Simulation summary

We ran HSE06 on Ba2Sn3O8 (C2/m) and found that its calculated energy gap is 3.91 eV.

We ran HSE06 on Mg3BN3 (P4/mmm) and found that its calculated energy gap is 1.30 eV.

We ran HSE06 on Na3OsO4(OH)2 (P2_1/m) and found that its calculated energy gap is 2.20 eV.

When SrLa4Si3O13 (P6_3) is calculated with HSE06, the calculated energy gap is 6.47 eV.

When Ba24Sn7RuO40 (C2) is calculated with HSE06, the calculated energy gap is 2.35 eV.

We ran HSE06 on Ag2HgSiSe3S (Cm) and found that its calculated energy gap is 1.22 eV.

We ran r2SCAN on Dy4Hg (I4/mmm) (remark: 4f levels left out) and found that its calculated energy gap is 0.00 eV.

When Gd2BiI2 (P-3m1) is calculated with HSE06, the calculated energy gap is 0.00 eV.